First-principles data

| crystal | space group | case | functional | remark | ΔE_sub [eV] |
|---|---|---|---|---|---|
| monoclinic Ge2SiN4 | Pm, no. 6 | Al-on-Ge substitution (AlGe) (site 3 of 4), 1 out of 12 | r2SCAN meta-GGA | doubtful: it includes the strain energy of another functional's geometry | -1.3 |